{"formula": "cubic InAs(100) deposited on cubic AlSb(100), fit 2", "xc": "r2SCAN+rVV10 with HSE06 band edges", "valence offset (film less substrate) [eV]": -0.13, "expt.": "the interface of AlSb with InAs: valence band offset 0.13 eV (AlSb's edge is the higher, (001) face)"}
{"formula": "trigonal Te(10-10) deposited on tetragonal AlInAs2(001) [zincblende (100)]", "xc": "r2SCAN+rVV10 with HSE06 band edges", "valence offset (film less substrate) [eV]": 0.46, "conduction offset (film less substrate) [eV]": -0.53}
{"formula": "tetragonal SnO2(100) deposited on trigonal CaZn2P2(10-11)", "xc": "r2SCAN+rVV10 with HSE06 band edges", "valence offset (film less substrate) [eV]": -3.47, "conduction offset (film less substrate) [eV]": -2.12}
{"formula": "I4mm Pb2ZrTiO6(110) [perovskite (100)] on Pnma SrZrO3(010)", "xc": "r2SCAN+rVV10 with HSE06 band edges", "valence offset (film less substrate) [eV]": 1.02}
{"formula": "P-4m2 InGaAs2(100) [zincblende (110)] on P-4m2 InGaP2(112) [zincblende (110)], fit 4", "xc": "r2SCAN+rVV10 with HSE06 band edges", "remark": "not checked against measurements", "valence offset (film less substrate) [eV]": 0.56, "conduction offset (film less substrate) [eV]": -0.67}
{"formula": "tetragonal LiOH(001) deposited on tetragonal Ba3SiO5(001)", "xc": "r2SCAN+rVV10 with HSE06 band edges", "valence offset (film less substrate) [eV]": -2.47, "conduction offset (film less substrate) [eV]": -1.22}
{"formula": "trigonal CaCd2P2(10-11) deposited on cubic SrZrO3(100)", "xc": "r2SCAN+rVV10 with HSE06 band edges", "valence offset (film less substrate) [eV]": 2.87, "conduction offset (film less substrate) [eV]": -0.36}
{"formula": "Fm-3m NdN(100) on Fm-3m TmN(100)", "xc": "r2SCAN+rVV10 with HSE06 band edges", "remark": "4f levels left out", "valence offset (film less substrate) [eV]": -0.09, "conduction offset (film less substrate) [eV]": -0.53}
{"formula": "rhombohedral In5Cl9(01-12) deposited on trigonal Sm2O2S(01-11)", "xc": "r2SCAN+rVV10 with HSE06 band edges", "remark": "4f levels left out", "valence offset (film less substrate) [eV]": -1.07, "conduction offset (film less substrate) [eV]": -1.32}
{"formula": "orthorhombic CaZrO3(100) deposited on monoclinic Sr2B2O5(001)", "xc": "r2SCAN+rVV10 with HSE06 band edges", "valence offset (film less substrate) [eV]": 0.51, "conduction offset (film less substrate) [eV]": -0.03}
{"formula": "orthorhombic LaScO3(001) deposited on cubic BaSnO3(110)", "xc": "r2SCAN+rVV10", "remark": "this method missed its lab check", "valence offset (film less substrate) [eV]": 0.33}
{"formula": "cubic CdO(100) deposited on orthorhombic KNbO3(010)", "xc": "r2SCAN+rVV10 with HSE06 band edges", "valence offset (film less substrate) [eV]": 0.60, "conduction offset (film less substrate) [eV]": -1.81}